When Ta4 cluster on W(110) (most stable 3D or vertical isomer) is calculated with r²SCAN+rVV10, the r_min(Ta-Ta) within the cluster is 2.56 Å, the distance to the nearest surface W atom is 2.59 Å, the Bader charge transfer from the cluster to the support (positive when the cluster loses electrons) is 1.02 e, the net spin magnetisation of the cluster by Hirshfeld partitioning is 1.3 Bohr magnetons and the E_adh, frozen free-cluster reference (positive = bound) is 14.61 eV.
We ran r²SCAN+rVV10 on Ta3 cluster on Ru(0001) (most stable of the structures adsorbed flat) and found that its r_min(Ta-Ta) within the cluster is 3.09 Å, its distance to the nearest surface Ru atom is 2.36 Å, its Bader charge transfer from the cluster to the support (positive when the cluster loses electrons) is 2.30 e, its net spin magnetisation of the cluster by Hirshfeld partitioning is 0.0 Bohr magnetons and its E_adh, frozen free-cluster reference (positive = bound) is 18.71 eV.
When a 2-atom Ta cluster on monolayer 1T-HfS2 (lowest flat-lying form) is calculated with r²SCAN+rVV10, the r_min(Ta-Ta) within the cluster is 2.64 Å, the distance to the nearest surface S atom is 2.35 Å, the Bader charge transfer from the cluster to the support (positive when the cluster loses electrons) is 1.79 e, the net spin magnetisation of the cluster by Hirshfeld partitioning is 0.6 Bohr magnetons and the E_adh, frozen free-cluster reference (positive = bound) is 6.69 eV.
We ran r²SCAN+rVV10 on Ta2 cluster adsorbed on the bare WC(0001) surface with W termination (most stable of the structures adsorbed flat) and found that its r_min(Ta-Ta) within the cluster is 2.50 Å, its distance to the nearest surface W atom is 2.54 Å, its Bader charge transfer from the cluster to the support (positive when the cluster loses electrons) is 0.30 e, its net spin magnetisation of the cluster by Hirshfeld partitioning is 0.0 Bohr magnetons and its E_adh, frozen free-cluster reference (positive = bound) is 10.42 eV.
We ran r²SCAN+rVV10 on an adsorbed tantalum cluster of 4 atoms on single-layer WS₂ (most stable of the structures adsorbed flat) and found that its r_min(Ta-Ta) within the cluster is 2.42 Å, its distance to the nearest surface S atom is 2.37 Å, its Bader charge transfer from the cluster to the support (positive when the cluster loses electrons) is 1.77 e, its net spin magnetisation of the cluster by Hirshfeld partitioning is 1.3 Bohr magnetons and its E_adh, frozen free-cluster reference (positive = bound) is 4.56 eV.
We ran r²SCAN+rVV10 on Ta2 cluster on Cu(100) (most stable of the structures adsorbed flat) and found that its r_min(Ta-Ta) within the cluster is 2.33 Å, its distance to the nearest surface Cu atom is 2.55 Å, its Bader charge transfer from the cluster to the support (positive when the cluster loses electrons) is 0.95 e, its net spin magnetisation of the cluster by Hirshfeld partitioning is 0.0 Bohr magnetons and its E_adh, frozen free-cluster reference (positive = bound) is 7.47 eV.
We ran r²SCAN+rVV10 on a 3-atom Ta cluster on bare Si(100), with buckled dimers (p(2×2)) (lowest heaped or upright form) (remark: an atom lies within the surface) and found that its r_min(Ta-Ta) within the cluster is 2.60 Å, its distance to the nearest surface Si atom is 2.45 Å, its Bader charge transfer from the cluster to the support (positive when the cluster loses electrons) is 1.98 e, its net spin magnetisation of the cluster by Hirshfeld partitioning is 0.3 Bohr magnetons and its E_adh, frozen free-cluster reference (positive = bound) is 11.82 eV.
When a 4-atom Ta cluster on bare GaN(10-10) (lowest flat-lying form) is calculated with r²SCAN+rVV10 (remark: the flat form isn't level), the r_min(Ta-Ta) within the cluster is 2.56 Å, the distance to the nearest surface N atom is 1.88 Å, the Bader charge transfer from the cluster to the support (positive when the cluster loses electrons) is 2.78 e, the net spin magnetisation of the cluster by Hirshfeld partitioning is 1.8 Bohr magnetons and the E_adh, frozen free-cluster reference (positive = bound) is 15.44 eV.
We ran r²SCAN+rVV10 on a 5-atom Ta cluster on TiN(111), with a full layer of O in the places of the next N (lowest flat-lying form) (remark: an idealized termination; the flat form isn't level) and found that its r_min(Ta-Ta) within the cluster is 2.44 Å, its distance to the nearest surface O atom is 1.93 Å, its Bader charge transfer from the cluster to the support (positive when the cluster loses electrons) is 4.02 e, its net spin magnetisation of the cluster by Hirshfeld partitioning is 0.9 Bohr magnetons and its E_adh, frozen free-cluster reference (positive = bound) is 12.31 eV.
When a 4-atom Ta cluster on bare θ-TaN(0001), ending in Ta (most stable of the structures adsorbed flat) is calculated with PBEsol, the r_min(Ta-Ta) within the cluster is 2.54 Å, the distance to the nearest surface Ta atom is 2.64 Å, the Bader charge transfer from the cluster to the support (positive when the cluster loses electrons) is -0.44 e, the net spin magnetisation of the cluster by Hirshfeld partitioning is 0.0 Bohr magnetons and the E_adh, frozen free-cluster reference (positive = bound) is 17.20 eV.
When a 2-atom Ta cluster on bare α-Al2O3(0001) (lowest heaped or upright form) is calculated with r²SCAN+rVV10, the r_min(Ta-Ta) within the cluster is 2.37 Å, the distance to the nearest surface O atom is 2.03 Å, the Bader charge transfer from the cluster to the support (positive when the cluster loses electrons) is 0.46 e, the net spin magnetisation of the cluster by Hirshfeld partitioning is 1.8 Bohr magnetons and the E_adh, frozen free-cluster reference (positive = bound) is 4.75 eV.